First-principles data

Q: What does HLE16 give for V_Mg^{0} in isokite (CaMgPO4F) (supercell of 48 atoms)?
A: The net spin moment of the cell is 2 μB and the largest spin moment on one atom is 0.366 μB.

Task: estimate the DFT (r2SCAN) result for Mo_Ge (site 2 of 2) in 4H-Ge (1/32 substitution).
Answer: lattice constant a 4.013 Å, lattice constant c 13.18 Å, mean distance from the doped site to its 4 nearest neighbours 2.493 Å and change in volume per atom 0.786 %

Q: What does hybrid DFT (HSE06) give for Zr_Ir in rutile IrO2 (1/8 substitution)?
A: The substitution energy is -7.22 eV.

Task: estimate the DFT (r2SCAN) result for Fe_Pt (site 2 of 2) in tin platinum sulfide SnPt4S10 in P-1 (1/8 substitution).
Answer: net spin moment of the cell 2 μB and largest spin moment on one atom 2.163 μB

Task: estimate the HSE06+D3(BJ) result for TaPt2SSe5 in Cm.
Answer: density of states within about 0.2 eV of the Fermi level 0.303 states/eV per atom

Task: estimate the TM result for V_Si^{0} (site 1 of 2) in magnesium rhodium zinc silicide MgRh2Zn3Si2 in P3m1 (32-atom supercell, elemental reference states) (remark: doubtful: it includes the strain energy of another functional's geometry).
Answer: formation energy 2.55 eV

Task: estimate the rVV10 result for Au_Rh^{0} in Y-Rh-Au-In compound Y3Rh2AuIn3 in P31m (supercell of 27 atoms).
Answer: density of states within about 0.4 eV of the Fermi level 0.625 states/eV per atom

Task: estimate the DFT-LDA result for a CuBSSe(010) slab in Cc (14.4-Å-thick slab).
Answer: electron affinity 4.16 eV

Q: What does optB88-vdW give for the (11-20) surface of Mg2YAs2 in P-3m1 (10.7 Å film) (remark: doubtful: it includes the strain energy of another functional's geometry)?
A: The surface energy is 0.86 J/m2.

Q: What does DFT (r2SCAN) give for V_Sn^{0} (7-fold site) in Co-Sn compound Co3Sn7 in Im-3m (supercell of 40 atoms)?
A: The density of states within about 0.4 eV of the Fermi level is 0.422 states/eV per atom.

Task: estimate the DFT (PBEsol) result for Pt substituting for Ni in Ca2Rh3Ni in R-3m (1 in 4).
Answer: lattice constant a 5.269 Å, lattice constant c 12.58 Å, mean distance from the doped site to its 6 nearest neighbours 2.643 Å and change in volume per atom 1.417 %

Task: estimate the DFT (r2SCAN) result for the calcium europium iron silicide CaEuFe4Si4 in Cmmm (remark: doubtful: it relaxed to a cell whose proportions differ from the given one's by over 8%).
Answer: energy of mixing from CaFe2Si2 and EuFe2Si2 in the I4/mmm structure -1.829 meV/atom, Poisson's ratio (Hill average) 0.264, longitudinal speed of sound in a polycrystal 5.637 km/s, transverse speed of sound in a polycrystal 3.191 km/s and elastic Debye temperature 420.4 K

Task: estimate the vdW-DF-cx result for AlB2-type BaGa2 in P6/mmm.
Answer: density of states within about 0.2 eV of the Fermi level 0.630 states/eV per atom and mean Fermi velocity 3.181 10⁵ m/s

Task: estimate the r2SCAN+D3(BJ) result for In4PAs3 in R-3m.
Answer: formation energy -0.15 eV/atom

Q: What does DFT (PBEsol) give for the barium strontium tin sulfide Ba3Sr2SnS6 in C2?
A: The energy of mixing from Ba5SnS6 and Sr5SnS6 in the C2/m structure is 7.729 meV/atom.

Task: estimate the DFT (PBEsol) result for the (10-10) facet of Ca-Cu-Ga compound Ca2Cu3Ga in P6_3/mmc (4.6-Å-thick slab).
Answer: work function 2.72 eV

Task: estimate the MS-PBEl result for S_Se in Sn3SeTe2 in P-3m1 (1/4 substitution) (remark: doubtful: the cells may differ in a second way, such as a distortion that only some of them made, so their differences needn't come from the stated change).
Answer: calculated gap between filled and empty levels 0.118 eV

Q: What does SevenNet-0 (machine-learned potential) give for Ni_Al in Y-Pd-Al compound YPd2Al3 in P6/mmm (1/18 substitution)?
A: The substitution energy is 0.26 eV.

Q: What does sX-LDA give for the (11-20) facet of sodium lutetium selenide NaLuSe2 in R-3m (4.0-Å-thick slab)?
A: The electron affinity is 3.20 eV.

Q: What does hybrid DFT (HSE06) give for v_V^{0} (site 2 of 6) in V16SiC4 in C2/m (supercell of 42 atoms)?
A: The density of states within about 0.4 eV of the Fermi level is 0.504 states/eV per atom.

Q: What does DFT (r2SCAN) give for Lu8O8H3F5 in R3m?
A: The formation energy is -3.50 eV/atom.

Task: estimate the DFT (r2SCAN) result for the (001) surface of ScCuSe2 in C2/m (11.7 Å film).
Answer: electron affinity 3.78 eV

Task: estimate the DFT (r2SCAN) result for the (11-20) facet of yttrium gold silicide YAuSi in P-6m2 (10.7-Å-thick slab).
Answer: surface energy 1.53 J/m2

Task: estimate the DFT-LDA result for the (100) facet of manganese zirconium germanide Mn2ZrGe2 in I4/mmm (7.5-Å-thick slab).
Answer: work function 4.41 eV